DFT results

BAlSb2 in R3m by PET-OMAD-S (machine-learned potential) -> isotropic shear modulus μ (Hill approximation) 36.33 GPa, modulus of elasticity (Hill average) 91.92 GPa, elastic constant C11 107.2 GPa, elastic constant C12 37.27 GPa, elastic constant C13 36.42 GPa, elastic constant C33 161.5 GPa